formula  system  functional  remark  result
InF3(01-12)  ligand transfer F* + SiCl4 → Cl* + SiFCl3, which hands Cl to a top In atom (originally bonded to 6 F; already with 2 Cl in place of as many F), 1.17 nm² cell  r2SCAN+rVV10  -  ZPE correction to E_ads before reaction 0.02 eV
Si0.5Ge0.5(100)(2×1)-H with all dimer atoms singly H-terminated  reaction Si-H* + Sn(NMe2)4 → Si-Sn(NMe2)3* + HNMe2 (ligand exchange on a hydrogen-ended surface), 1.22 nm² cell  r2SCAN+rVV10  one random arrangement of the alloy  ZPE(adsorbed state before reaction) − ZPE(separated reactants) 0.01 eV; ZPE contribution to the overall reaction energy, with reactants and products both at infinite separation 0.09 eV
hydroxylated m-HfO2(001) slab carrying 7.6 bridging OH groups per square nanometre  reaction O-H* + Zr(NMe2)4 → O-Zr(NMe2)3* + HNMe2 (first ligand exchange), 1.06 nm² cell  r2SCAN+rVV10  crowded by its periodic images  change in zero-point energy upon adsorption, before any reaction 0.01 eV
fluorinated m-ZrO2(-111) with 18.0 F/nm²  ligand transfer F* + CCl4 → Cl* + CFCl3, which hands Cl to a top Zr atom (originally bonded to 5 F and 3 O), 1.33 nm² cell  r2SCAN+rVV10  the starting site has a lower form; the surface is metastable, as it has a lower form  ZPE correction to E_ads before reaction 0.02 eV
Ge(100)-(2×1)-H with singly H-terminated dimer atoms  reaction Ge-H* + Ti(OiPr)4 → Ge-Ti(OiPr)3* + iPrOH (ligand exchange on a hydrogen-ended surface), 1.28 nm² cell  r2SCAN+rVV10  -  ZPE(adsorbed state before reaction) − ZPE(separated reactants) 0.00 eV; ZPE contribution to the overall reaction energy, with reactants and products both at infinite separation 0.10 eV
fluorinated α-Al2O3(0001) with 10.2 F/nm²  ligand transfer F* + Ga(CH3)3 → CH3* + GaF(CH3)2, which hands CH3 to a top Al atom (originally bonded to 2 O and 2 F), 1.37 nm² cell  r2SCAN+rVV10  a ligand has nearly transferred in the adsorbed state; the starting site has a lower form  ZPE correction to E_ads before reaction 0.08 eV
α-cristobalite SiO2(101) with a single-silanol density of 4.9 nm⁻²  reaction O-H* + GeF4 → O-GeF3* + HF (first ligand exchange), 1.63 nm² cell  r2SCAN+rVV10  -  change in zero-point energy upon adsorption, before any reaction 0.04 eV; ΔE_ZPE of reaction, separated products minus separated reactants -0.07 eV